Simulation summary

Task: estimate the PBEsol result for Y3RhAgPdGa3 (space group P-6) (+1.5% uniaxial strain along [11-20], other dimensions held).
Answer: density of states within about 0.2 eV of the Fermi level 0.788 states/eV per atom, energy relative to the unstrained cell 1.984 meV/atom and uniaxial stress, positive in tension 2.010 GPa

Task: estimate the MACE-MPA-0 (machine-learned potential) result for SrFe2O6 (space group P6_3/mcm) (on the lattice of SrRu2O6).
Answer: bulk modulus 52 GPa

Task: estimate the HSE06 result for BaPdS2 (space group Cmcm) (-3% biaxial strain in the (001) plane).
Answer: volume 24.8 Å³ per atom

Task: estimate the r2SCAN result for SnSi5 (space group P3m1).
Answer: volume 22.3 Å³ per atom